DFT results

1. HfTaV2C4 in C2/m, +3% uniaxial strain along [100]: BEEF-vdW (remark: doubtful: the average over energy may be far from the value at the Fermi level itself, and can even change the other way) density of states within about 0.2 eV of the Fermi energy 0.424 states/eV per atom
2. Ag1 Ba1 P1 Sr1 in F-43m, no. 216: r2SCAN meta-GGA average volume per atom 29.1 Å3/atom